Simulation summary

Calculations on Bi<sub>8</sub>Se<sub>3</sub> (space group R-3m, no. 166) with r2SCAN+rVV10 yield an E<sub>f</sub> of -0.19 eV atom⁻¹.

With DFT (r2SCAN), we obtain for Au<sub>2</sub>CdBi (space group P4/mmm, no. 123) an E<sub>f</sub> of -0.01 eV atom⁻¹.